Li2ScMgPbBi (space group R3m) by HSE → calculated Eg 1.31 eV